Computed values

Calculations on Au₃PS₄ in I-42m with HSE12 yield a calculated direct gap Eg,dir of 1.307 eV.
With B3LYP, we obtain for Zn4O3S in I-42m (-0.8% uniaxial strain along [110]) a calculated direct gap Eg,dir of 2.637 eV.